Computed values

Task: estimate the HSE06-D3(BJ)//r2SCAN+rVV10 result for the etch step (*O)SiF3 + H2S(g) → *OH + SiF3(SH)(g) (H2S breaking the last Si-O back bond; once the site has reacted with 2 HF) on α-cristobalite SiO2 cut along the (101) plane and hydroxylated to 4.9 Q³ Si–OH groups per nm² (1.63 nm² cell) (remark: not checked against measurements).
Answer: ΔE_ads prior to reaction (< 0 when bound) -0.50 eV, relative energy of the separated products (separated reactants = 0) 0.79 eV, rxn energy (sep. reactants → sep. products, best site found) 0.72 eV, reaction energy from separated reactants to adsorbed products 0.21 eV and E_des of the gaseous product 0.58 eV

Q: What does RPBE//r2SCAN+rVV10 give for the reaction BH3(g) + H* → BH2* + H2(g) (exchange with a surface group; the two bonds swap partners) at a surface Si atom at a step's edge on H-covered Si(001)-2×1 with unrebonded SB steps (4.73 nm² cell) (remark: not checked against measurements)?
A: The adsorption energy of the reactant before it reacts (negative values mean binding) is -0.36 eV, the reaction energy after desorption of the gaseous product, relative to the separated reactants is 0.06 eV, the reaction energy from separated reactants to adsorbed products, before desorption is 0.06 eV and the desorption energy of the volatile product is 0.00 eV.